First-principles data

Within r2SCAN, MoPd<sub>5</sub>Si<sub>4</sub> (P4/mmm, tetragonal) is found to have a second-order elastic constant C<sub>33</sub> of 223.9 GPa, a second-order elastic constant C<sub>44</sub> of 39.76 GPa, an isotropic Poisson ratio (VRH) of 0.407, a longitudinal sound velocity v<sub>l</sub> (polycrystalline) of 5.202 km s⁻¹, a transverse acoustic velocity v<sub>T</sub> in polycrystalline form of 2.056 km s⁻¹ and a Debye temperature from elastic constants of 287.2 K.

Sc<sub>5</sub>Sb<sub>4</sub>Se (I4/m, tetragonal) (in the Sc<sub>5</sub>Sb<sub>4</sub>Te lattice) was studied in PBEsol, where its second-order elastic constant C<sub>33</sub> equals 153.1 GPa, its second-order elastic constant C<sub>44</sub> equals 27.65 GPa, its isotropic Poisson ratio (VRH) equals 0.245, its longitudinal sound velocity v<sub>l</sub> (polycrystalline) equals 4.634 km s⁻¹, its transverse acoustic velocity v<sub>T</sub> in polycrystalline form equals 2.694 km s⁻¹ and its Debye temperature from elastic constants equals 306.7 K.

Ba<sub>2</sub>Cd<sub>2</sub>AsSbF<sub>2</sub> (P4mm, tetragonal) (in the Ba<sub>2</sub>Zn<sub>2</sub>AsSbF<sub>2</sub> lattice) was studied in PBEsol, where its second-order elastic constant C<sub>33</sub> equals 74.30 GPa, its second-order elastic constant C<sub>44</sub> equals 39.49 GPa, its isotropic Poisson ratio (VRH) equals 0.290, its longitudinal sound velocity v<sub>l</sub> (polycrystalline) equals 4.032 km s⁻¹, its transverse acoustic velocity v<sub>T</sub> in polycrystalline form equals 2.193 km s⁻¹ and its Debye temperature from elastic constants equals 260.0 K.

Within r2SCAN, Zr<sub>2</sub>Au<sub>2</sub>C (R-3m, rhombohedral) is found to have a second-order elastic constant C<sub>33</sub> of 236.8 GPa, a second-order elastic constant C<sub>44</sub> of 67.08 GPa, an isotropic Poisson ratio (VRH) of 0.314, a longitudinal sound velocity v<sub>l</sub> (polycrystalline) of 4.445 km s⁻¹, a transverse acoustic velocity v<sub>T</sub> in polycrystalline form of 2.316 km s⁻¹ and a Debye temperature from elastic constants of 297.4 K.

Gd<sub>3</sub>TiO (P-4m2, tetragonal) was studied in PBEsol (remark: doubtful), where its second-order elastic constant C<sub>33</sub> equals 130.2 GPa, its second-order elastic constant C<sub>44</sub> equals 49.26 GPa, its maximum phonon frequency at Γ (simulation cell) equals 406.9 1/cm, its largest local spin magnetic moment μ<sub>spin</sub> equals 6.937 μB, its isotropic Poisson ratio (VRH) equals 0.264 and its longitudinal sound velocity v<sub>l</sub> (polycrystalline) equals 4.002 km s⁻¹.

CsNa<sub>2</sub>BiSe<sub>4</sub> (I-42m, tetragonal) was studied in r2SCAN, where its second-order elastic constant C<sub>33</sub> equals 20.12 GPa, its second-order elastic constant C<sub>44</sub> equals 6.33 GPa, its isotropic Poisson ratio (VRH) equals 0.312, its longitudinal sound velocity v<sub>l</sub> (polycrystalline) equals 2.591 km s⁻¹, its transverse acoustic velocity v<sub>T</sub> in polycrystalline form equals 1.353 km s⁻¹ and its Debye temperature from elastic constants equals 138.0 K.

Within HSE06, Mg<sub>2</sub>Hg<sub>2</sub>SSe<sub>3</sub> (P3m1, trigonal) is found to have a second-order elastic constant C<sub>33</sub> of 83.80 GPa, a second-order elastic constant C<sub>44</sub> of 14.88 GPa, an isotropic Poisson ratio (VRH) of 0.352, a longitudinal sound velocity v<sub>l</sub> (polycrystalline) of 3.674 km s⁻¹, a transverse acoustic velocity v<sub>T</sub> in polycrystalline form of 1.755 km s⁻¹ and a Debye temperature from elastic constants of 195.9 K.

Within HSE06, CoMoAs<sub>2</sub> (P6<sub>3</sub>/mmc, hexagonal) is found to have a second-order elastic constant C<sub>33</sub> of 336.1 GPa, a second-order elastic constant C<sub>44</sub> of 155.6 GPa, an isotropic Poisson ratio (VRH) of 0.267, a longitudinal sound velocity v<sub>l</sub> (polycrystalline) of 6.234 km s⁻¹, a transverse acoustic velocity v<sub>T</sub> in polycrystalline form of 3.515 km s⁻¹ and a Debye temperature from elastic constants of 477.4 K.

Within r2SCAN, LuCuO<sub>2</sub> (R-3m, rhombohedral) is found to have a second-order elastic constant C<sub>33</sub> of 327.0 GPa, a second-order elastic constant C<sub>44</sub> of 14.94 GPa and an isotropic Poisson ratio (VRH) of 0.370.

Within r2SCAN, K<sub>5</sub>AgO<sub>2</sub>Se (P4/mmm, tetragonal) (in the K<sub>5</sub>AgO<sub>2</sub>Po lattice) is found to have a second-order elastic constant C<sub>33</sub> of 46.99 GPa, a second-order elastic constant C<sub>44</sub> of 7.87 GPa, an isotropic Poisson ratio (VRH) of 0.259, a longitudinal sound velocity v<sub>l</sub> (polycrystalline) of 3.604 km s⁻¹, a transverse acoustic velocity v<sub>T</sub> in polycrystalline form of 2.056 km s⁻¹ and a Debye temperature from elastic constants of 217.7 K.

HfCr<sub>3</sub>Al<sub>2</sub>C<sub>2</sub> (P3m1, trigonal) was studied in HSE06, where its second-order elastic constant C<sub>33</sub> equals 327.4 GPa, its second-order elastic constant C<sub>44</sub> equals 162.1 GPa, its isotropic Poisson ratio (VRH) equals 0.205, its longitudinal sound velocity v<sub>l</sub> (polycrystalline) equals 7.293 km s⁻¹, its transverse acoustic velocity v<sub>T</sub> in polycrystalline form equals 4.443 km s⁻¹ and its Debye temperature from elastic constants equals 638.3 K.

Zr<sub>2</sub>VW<sub>3</sub> (P4/mmm, tetragonal) was studied in PBEsol, where its second-order elastic constant C<sub>33</sub> equals 257.0 GPa, its second-order elastic constant C<sub>44</sub> equals 37.48 GPa, its isotropic Poisson ratio (VRH) equals 0.405, its longitudinal sound velocity v<sub>l</sub> (polycrystalline) equals 4.341 km s⁻¹, its transverse acoustic velocity v<sub>T</sub> in polycrystalline form equals 1.737 km s⁻¹ and its Debye temperature from elastic constants equals 228.5 K.

Within r2SCAN, Pt<sub>2</sub>Ag<sub>3</sub> (I4/mmm, tetragonal) (in the Pt<sub>2</sub>Pd<sub>3</sub> lattice) is found to have a second-order elastic constant C<sub>33</sub> of 287.0 GPa, a second-order elastic constant C<sub>44</sub> of 100.7 GPa, an isotropic Poisson ratio (VRH) of 0.379, a longitudinal sound velocity v<sub>l</sub> (polycrystalline) of 4.570 km s⁻¹, a transverse acoustic velocity v<sub>T</sub> in polycrystalline form of 2.020 km s⁻¹ and a Debye temperature from elastic constants of 275.2 K.

InAl<sub>2</sub>C (P6<sub>3</sub>/mmc, hexagonal) was studied in PBEsol, where its second-order elastic constant C<sub>33</sub> equals 231.3 GPa, its second-order elastic constant C<sub>44</sub> equals 26.87 GPa, its isotropic Poisson ratio (VRH) equals 0.264, its longitudinal sound velocity v<sub>l</sub> (polycrystalline) equals 6.048 km s⁻¹, its transverse acoustic velocity v<sub>T</sub> in polycrystalline form equals 3.426 km s⁻¹ and its Debye temperature from elastic constants equals 463.1 K.

Ba<sub>5</sub>As<sub>2</sub>OTe (P4/mmm, tetragonal) (in the Ba<sub>5</sub>Sb<sub>2</sub>OTe lattice) was studied in r2SCAN, where its second-order elastic constant C<sub>33</sub> equals 45.07 GPa, its second-order elastic constant C<sub>44</sub> equals 16.94 GPa, its isotropic Poisson ratio (VRH) equals 0.217, its longitudinal sound velocity v<sub>l</sub> (polycrystalline) equals 3.334 km s⁻¹, its transverse acoustic velocity v<sub>T</sub> in polycrystalline form equals 2.003 km s⁻¹ and its Debye temperature from elastic constants equals 194.9 K.

Within HSE12, ScV<sub>2</sub>B<sub>6</sub> (P6/mmm, hexagonal) is found to have a second-order elastic constant C<sub>33</sub> of 484.9 GPa, a second-order elastic constant C<sub>44</sub> of 267.2 GPa, an isotropic Poisson ratio (VRH) of 0.129, a longitudinal sound velocity v<sub>l</sub> (polycrystalline) of 11.57 km s⁻¹, a transverse acoustic velocity v<sub>T</sub> in polycrystalline form of 7.552 km s⁻¹ and a Debye temperature from elastic constants of 1221 K.

Sc<sub>2</sub>CF<sub>2</sub> (R-3m, rhombohedral) was studied in rev-vdW-DF2, where its second-order elastic constant C<sub>33</sub> equals 42.29 GPa, its second-order elastic constant C<sub>44</sub> equals 11.46 GPa and its isotropic Poisson ratio (VRH) equals 0.235.

Within PBEsol, AuRhO<sub>2</sub> (R-3m, rhombohedral) is found to have a second-order elastic constant C<sub>33</sub> of 380.0 GPa, a second-order elastic constant C<sub>44</sub> of 32.17 GPa, an isotropic Poisson ratio (VRH) of 0.382, a longitudinal sound velocity v<sub>l</sub> (polycrystalline) of 4.852 km s⁻¹, a transverse acoustic velocity v<sub>T</sub> in polycrystalline form of 2.122 km s⁻¹ and a Debye temperature from elastic constants of 307.8 K.

Within r2SCAN, Ca<sub>2</sub>MgGeN (P4/mmm, tetragonal) (remark: doubtful) is found to have a second-order elastic constant C<sub>33</sub> of 138.7 GPa.

TaTe<sub>2</sub> (R-3m, rhombohedral) was studied in optB88-vdW, where its second-order elastic constant C<sub>33</sub> equals 38.12 GPa, its second-order elastic constant C<sub>44</sub> equals 9.13 GPa and its isotropic Poisson ratio (VRH) equals 0.254.

V<sub>2</sub>PtNi<sub>3</sub> (P4/mmm, tetragonal) was studied in r2SCAN, where its second-order elastic constant C<sub>33</sub> equals 320.6 GPa, its second-order elastic constant C<sub>44</sub> equals 117.9 GPa, its isotropic Poisson ratio (VRH) equals 0.344, its longitudinal sound velocity v<sub>l</sub> (polycrystalline) equals 5.635 km s⁻¹, its transverse acoustic velocity v<sub>T</sub> in polycrystalline form equals 2.750 km s⁻¹ and its Debye temperature from elastic constants equals 400.2 K.

Within PBEsol, Mg<sub>2</sub>HgZn<sub>2</sub>Te<sub>5</sub> (I-4m2, tetragonal) is found to have a second-order elastic constant C<sub>33</sub> of 57.20 GPa, a second-order elastic constant C<sub>44</sub> of 20.68 GPa, an isotropic Poisson ratio (VRH) of 0.335, a longitudinal sound velocity v<sub>l</sub> (polycrystalline) of 3.435 km s⁻¹, a transverse acoustic velocity v<sub>T</sub> in polycrystalline form of 1.711 km s⁻¹ and a Debye temperature from elastic constants of 181.3 K.

Within PBEsol, ZrIrPb (P-62m, hexagonal) is found to have a second-order elastic constant C<sub>33</sub> of 189.4 GPa, a second-order elastic constant C<sub>44</sub> of 70.22 GPa, an isotropic Poisson ratio (VRH) of 0.350, a longitudinal sound velocity v<sub>l</sub> (polycrystalline) of 4.113 km s⁻¹, a transverse acoustic velocity v<sub>T</sub> in polycrystalline form of 1.975 km s⁻¹ and a Debye temperature from elastic constants of 245.0 K.

rutile HfO<sub>2</sub> was studied in PBEsol, where its second-order elastic constant C<sub>33</sub> equals 491.6 GPa, its second-order elastic constant C<sub>44</sub> equals 106.1 GPa and its isotropic Poisson ratio (VRH) equals 0.298. When HfO2 (phase not stated) is measured, the Poisson's ratio is 0.25 (bulk value).

Within HSE06, Cs<sub>2</sub>LuScSe<sub>4</sub> (R-3m, rhombohedral) is found to have a second-order elastic constant C<sub>33</sub> of 82.37 GPa, a second-order elastic constant C<sub>44</sub> of 23.77 GPa, an isotropic Poisson ratio (VRH) of 0.244, a longitudinal sound velocity v<sub>l</sub> (polycrystalline) of 3.625 km s⁻¹, a transverse acoustic velocity v<sub>T</sub> in polycrystalline form of 2.110 km s⁻¹ and a Debye temperature from elastic constants of 223.4 K.

Within HSE06, MgSnCl<sub>6</sub> (P312, trigonal) is found to have a second-order elastic constant C<sub>33</sub> of 66.47 GPa, a second-order elastic constant C<sub>44</sub> of 18.70 GPa, an isotropic Poisson ratio (VRH) of 0.263, a longitudinal sound velocity v<sub>l</sub> (polycrystalline) of 4.308 km s⁻¹, a transverse acoustic velocity v<sub>T</sub> in polycrystalline form of 2.444 km s⁻¹ and a Debye temperature from elastic constants of 282.3 K.

Within r2SCAN, TiMo<sub>4</sub>Ge<sub>3</sub> (I4/mmm, tetragonal) (in the TiRu<sub>4</sub>Ge<sub>3</sub> lattice) is found to have a second-order elastic constant C<sub>33</sub> of 336.7 GPa, a second-order elastic constant C<sub>44</sub> of 145.1 GPa, an isotropic Poisson ratio (VRH) of 0.385, a longitudinal sound velocity v<sub>l</sub> (polycrystalline) of 6.378 km s⁻¹, a transverse acoustic velocity v<sub>T</sub> in polycrystalline form of 2.764 km s⁻¹ and a Debye temperature from elastic constants of 388.5 K.

Within PBEsol, ZrAlNi<sub>6</sub> (P4/mmm, tetragonal) is found to have a second-order elastic constant C<sub>33</sub> of 273.2 GPa, a second-order elastic constant C<sub>44</sub> of 122.2 GPa, an isotropic Poisson ratio (VRH) of 0.311, a longitudinal sound velocity v<sub>l</sub> (polycrystalline) of 6.118 km s⁻¹, a transverse acoustic velocity v<sub>T</sub> in polycrystalline form of 3.207 km s⁻¹ and a Debye temperature from elastic constants of 469.5 K.

Sr<sub>2</sub>IrGe (R3m, rhombohedral) was studied in PBEsol, where its second-order elastic constant C<sub>33</sub> equals 29.45 GPa, its second-order elastic constant C<sub>44</sub> equals 3.07 GPa and its isotropic Poisson ratio (VRH) equals 0.342.

LaBi<sub>2</sub>O<sub>4</sub>I (P4/mmm, tetragonal) was studied in r2SCAN, where its second-order elastic constant C<sub>33</sub> equals 75.08 GPa, its second-order elastic constant C<sub>44</sub> equals 22.65 GPa, its isotropic Poisson ratio (VRH) equals 0.271, its longitudinal sound velocity v<sub>l</sub> (polycrystalline) equals 3.782 km s⁻¹, its transverse acoustic velocity v<sub>T</sub> in polycrystalline form equals 2.118 km s⁻¹ and its Debye temperature from elastic constants equals 260.1 K.

Within PBEsol, BaPbRuGe<sub>2</sub> (I4mm, tetragonal) is found to have a second-order elastic constant C<sub>33</sub> of 118.9 GPa, a second-order elastic constant C<sub>44</sub> of 24.30 GPa, an isotropic Poisson ratio (VRH) of 0.331, a longitudinal sound velocity v<sub>l</sub> (polycrystalline) of 3.771 km s⁻¹, a transverse acoustic velocity v<sub>T</sub> in polycrystalline form of 1.894 km s⁻¹ and a Debye temperature from elastic constants of 221.6 K.

Hf2TaMoS8 (P3m1) was studied in r2SCAN+rVV10, where its second-order elastic constant C<sub>33</sub> equals 43.72 GPa, its second-order elastic constant C<sub>44</sub> equals 14.30 GPa and its isotropic Poisson ratio (VRH) equals 0.209.